DFT results

SevenNet-0 (machine-learned potential) predicts that Ge3HfF10 (space group Pmmm) has a lowest Γ-point phonon frequency excluding acoustic modes (imaginary reported as negative) of -278.3 1/cm.
EAM (force field) gives Fe2Co3Pt3 (space group P4mm) (remark: without LO-TO splitting) an ω_max(Γ) of 284 1/cm.